Simulation summary

Q: What does HSE06 give for substitutional tellurium on the bromine site (TeBr) (next to 2 Ca and 1 Mn) in a sheet of Ca2MnBr6 (1 in 18)?
A: The computed max. energy gap near EF is 2.419 eV, the computed ε(lowest unoccupied) − ε(highest occupied) is 1.165 eV, the net spin magnetic moment per cell is 14 Bohr magnetons and the maximum site-projected spin moment is 4.585 Bohr magnetons.

Task: estimate the SevenNet-l3i5 (machine-learned potential) result for substitutional lutetium on the iridium site (LuIr) in IrGe4 (space group P3_121) (1 in 6).
Answer: energy of substitution 0.87 eV

Q: What does r²SCAN+D3(BJ)-ATM give for a neutral Cu vacancy in BaCu2GeS4 (space group P3121) (24-atom cell) (remark: doubtful: the moment doesn't fit the electron count, so bands are partly filled on this k-mesh)?
A: The net spin magnetic moment per cell is 0.750 Bohr magnetons and the maximum site-projected spin moment is 0.137 Bohr magnetons.

Q: What does HSE06 give for substitutional strontium on the lanthanum site (SrLa) in LaScGa2 (space group P4/mmm) (1 in 8) (remark: doubtful: it includes the strain energy of another functional's geometry)?
A: The energy of substitution is 0.77 eV.

Q: What does HSE06 give for a neutral missing palladium atom (VPd) (next to 5 Hf, 3 Pd and 4 Si) in HfPdSi (space group P2_1/m) (36-atom cell, from the pure elements) (remark: doubtful: it includes the strain energy of another functional's geometry)?
A: The formation energy E_f is 2.95 eV.

Q: What does r²SCAN+rVV10+SOC give for substitutional gold on the silver site (AuAg) in ZrNi4Ag (space group F-43m) (1 in 4)?
A: The near-Fermi-level density of states (DOS, window half-width ≈ 0.4 eV) is 0.685 states/eV per atom.

Q: What does SevenNet-l3i5 (machine-learned potential) give for Sc4InGaN2 (space group P-6m2)?
A: The lowest Γ-point phonon frequency excluding acoustic modes (imaginary reported as negative) is 66.12 cm^-1.

Task: estimate the vdW-DF3-opt2 result for La3Zn2 (space group I4/mmm).
Answer: near-Fermi-level density of states (DOS, window half-width ≈ 0.2 eV) 1.057 states/eV per atom

Task: estimate the PBEsol result for the (010) facet of double perovskite Sr2CeIrO6 (11.7 Å film).
Answer: surface energy γ 1.21 J m⁻²

Task: estimate the r²SCAN+D3(BJ) result for a neutral interstitial fluorine atom (F(i)) in TaSn2Pt2Se10 (space group P-3m1) (45-atom cell).
Answer: maximum atomic displacement in the host lattice 1.084 Å

Q: What does HSE06 give for TaNb14Sb (space group P4/mmm)?
A: The near-Fermi-level density of states (DOS, window half-width ≈ 0.4 eV) is 0.897 states/eV per atom.

Q: What does HSE12s give for the (101) facet of Ni8Sb (space group I4/mmm) (12.9 Å film) (remark: doubtful: it includes the strain energy of another functional's geometry)?
A: The surface energy γ is -0.28 J m⁻².

Q: What does PBEsol give for V5MoSi2 (space group P-4m2)?
A: The near-Fermi-level density of states (DOS, window half-width ≈ 0.4 eV) is 1.076 states/eV per atom.

Q: What does r2SCAN give for the (110) facet of Heusler HfNi2Al (6.4 Å film)?
A: The vacuum work function is 4.00 eV.

Q: What does PBEsol give for a neutral missing silicon atom (VSi) (next to 1 Mo, 3 Si and 8 Ti) in Ti4MoSi3 (space group Cmmm) (32-atom cell, from the pure elements)?
A: The formation energy E_f is 2.25 eV.

Q: What does r2SCAN give for the (11-20) surface of La3Te2S (space group P-3m1) (8.6 Å film)?
A: The surface energy γ is 0.82 J m⁻².

Q: What does HSE06 give for LaAlTa2O8 (space group Cm)?
A: The computed max. energy gap near EF is 4.971 eV and the computed ε(lowest unoccupied) − ε(highest occupied) is 4.971 eV.

Q: What does PBEsol give for Li3MoO3F3 (space group R3)?
A: The isotropic shear modulus μ (Hill approximation) is 34.82 GPa, the Hill-averaged Young's modulus is 88.30 GPa, the C11 is 117.5 GPa, the C12 is 40.77 GPa, the C13 is 32.54 GPa and the C33 is 123.7 GPa.

Task: estimate the r²SCAN+SOC result for the (110) facet of Hf3Te (space group I-4) (7.9 Å film).
Answer: near-Fermi-level density of states (DOS, window half-width ≈ 0.2 eV) 0.779 states/eV per atom

Q: What does r²SCAN+SOC give for a two-dimensional crystal of ordered WS1.5Te0.5 (space group C2/m) (3 layers)?
A: The electron effective mass m* is 0.54 m0.

Task: estimate the PET-OMAD-S (machine-learned potential) result for VWPd4 (space group P4/mmm).
Answer: C44 103.2 GPa, Voigt-Reuss-Hill Poisson ratio ν_VRH 0.318, polycrystalline longitudinal sound velocity 5.064 km s⁻¹, polycrystalline shear wave velocity 2.618 km s⁻¹ and θD from the mean sound velocity 358.8 K

Task: estimate the mBEEF result for La2Pd2AlGa3Ge2 (space group C2) (remark: doubtful: it includes the strain energy of another functional's geometry).
Answer: formation energy -0.80 eV/atom

Task: estimate the rVV10 result for a two-dimensional crystal of CaMgP2Se6 (space group R3) (1 layer).
Answer: E_vac − E_CBM 4.25 eV

Task: estimate the SCAN+rVV10 result for Pb7SSe4Te2 (space group C2/m).
Answer: computed max. energy gap near EF 0.656 eV and computed ε(lowest unoccupied) − ε(highest occupied) 0.656 eV